We ran optB88-vdW on CdTeMoO$_6$ (P$\bar{4}$2$_1$m, No. 113) ((001)-plane biaxial strain: +2%, cell clamped out of plane) and found that its calculated band gap is 3.12 eV. When unstrained CdTeMoO6 (tetragonal, P-421m) is measured, the band gap is 3.59 eV.

When a freestanding sheet of Bi$_2$Te$_3$ is calculated with MACE-MPA-0 (machine-learned potential) (remark: without LO-TO splitting), the highest zone-center phonon is 162 cm⁻¹.

We ran MACE-MPA-0 (machine-learned potential) on Si$_6$C$_5$Ge (P31m, No. 157) and found that its volume is 12.2 Å³ per atom.

We ran r2SCAN on ScAlO$_3$ (Cm, No. 8) (-0.8% axial strain in the [100] direction) (remark: doubtful) and found that its electron effective mass is 1.67 electron masses.

When GaBP2 (P3m1) (+0.8% biaxial strain in the (0001) plane) is calculated with GLLB-SC, the hole mass (harmonic mean over directions) is 0.334 m_e.

When Cs3La3Si2I4 (Cc) is calculated with PET-OMat-S+D3(BJ) (machine-learned potential), the volume is 43.2 Å³ per atom.

We ran r2SCAN on Co3Ni4Cu3 (P3m1) (-3% biaxial strain in the (0001) plane) and found that its magnetic moment is 0.79 μB per atom.

When IrRhCo$_2$ (P3m1, No. 156) is calculated with PBEsol, the density is 13.92 g/cm³, the mean distance to the nearest neighbour is 2.484 Å, the lattice constant a is 2.629 Å, the lattice constant c is 8.234 Å and the mean distance from the Ir site to its 12 nearest neighbours is 2.631 Å.

When InGa$_2$Sb$_3$ (P3m1, No. 156) is calculated with PET-OMat-S (machine-learned potential), the volume is 32.2 Å³ per atom.

We ran r2SCAN+D3(BJ) on Mg2Si (Fm-3m) and found that its Poisson's ratio (Hill average) is 0.162, its longitudinal speed of sound in a polycrystal is 8.056 km/s, its transverse speed of sound in a polycrystal is 5.116 km/s and its elastic Debye temperature is 609.8 K. Experimentally, it has a Poisson's ratio of 0.18 and a Debye temperature of 450 K.

When the aluminum indium gallium oxide AlInGa2O6 (R3, rhombohedral) is calculated with PBEsol, the electron effective mass is 0.24 electron masses.

When Ga$_8$P$_5$As$_3$ (Pm, No. 6) ((100) plane strained biaxially by +1.5%) is calculated with GLLB-SC, the calculated band gap is 1.45 eV.

We ran PBEsol on SiGe (P6$_3$/mmc, No. 194) (remark: doubtful: it includes the strain energy of another functional's geometry) and found that its formation energy is 0.28 eV per atom.

When LiScAs2O7 (C2) (+2.4% uniaxial strain along [100], other dimensions held) is calculated with PBEsol, the electron effective mass is 0.57 electron masses.

We ran PBE on Ge$_3$N$_4$ (I$\bar{4}$3d, No. 220) (remark: doubtful) and found that its hole mass (harmonic mean over directions) is 1.534 m_e.

We ran PBEsol on YSc2Ga2N5 (I4mm) (on the lattice of YSc2In2N5) and found that its mean distance to the nearest neighbour is 2.129 Å and its mean distance from the Ga site to its 6 nearest neighbours is 2.322 Å.